Crystal & Theory & Remark & Reaction energy with each species adsorbed separately [eV] \\
\hline
SiHCl(ads) → SiCl(ads) + H(ads) on C54-TiSi$_2$(131) (Si/Ti termination, a < b < c) & RPBE//rev-vdW-DF2 & not checked against measurements & 0.20 \\